DFT results

ZnHg$_{4}$Te$_{5}$ (Cm), antimony on the tellurium site (site 5 of 5), substituted fraction x = 1/15
functional: PW91
calculated gap between filled and empty levels: 0.000 eV

wurtzite ZnSe (P6$_{3}$mc), iron on the zinc site, doped with 5.56% iron and biaxially strained by +2% in the (0001) plane
functional: DFT-HSE06
calculated gap between filled and empty levels: 2.147 eV
net spin moment of the cell: 4 μB
largest spin moment on one atom: 3.547 μB